DFT results

compound  symmetry  system  method  remark  result
Fe1 Na4 O3  Cc, monoclinic  neutral missing Na atom (site 1 of 4), 32-atom host supercell  optB88-vdW  -  total spin magnetic moment of the cell 15 μB; largest single-site spin moment (m_max) 3.279 μB
Ga1 In1 S1 Te1  Pm, monoclinic  Bi-on-Te substitution (4-fold site), 1 of 8 replaced  AM05  doubtful  total spin magnetic moment of the cell 0.002 μB; largest single-site spin moment (m_max) 0.000 μB
Al4 Ti2 Y1  I4/mmm, tetragonal  -  MGGAC  -  near-Fermi-level density of states (DOS, window half-width ≈ 0.4 eV) 0.777 states/eV per atom
S2 Sc2 Te1  Immm, orthorhombic  (010) surface, d_slab = 12.6 Å  hybrid DFT (HSE06)  -  surface energy 0.4 J m-2
strontium oxyorthosilicate  P4/ncc, tetragonal  Ge-on-O substitution (4-fold site), 1 of 20 replaced  DFT (PBEsol)  -  energy of substitution 8.0 eV
Au3GeSb  P-1  (010) surface, 6.2 Å film  hybrid DFT (HSE06)  doubtful: it includes the strain energy of another functional's geometry  surface energy 0.4 J m-2
BaMg2AgGa  I4mm  -  MACE-MPA-0 (machine-learned potential)  -  shear modulus (VRH average) 17.38 GPa; aggregate Young's modulus Y (VRH) 44.51 GPa; stiffness matrix element C11 52.08 GPa; stiffness matrix element C12 19.90 GPa; stiffness matrix element C13 28.04 GPa; stiffness matrix element C33 48.18 GPa
BeHgS2  Pmn21  (010) surface, 7.6 Å film  PET-MAD-S 1.6 (machine-learned potential)  -  surface energy 0.3 J m-2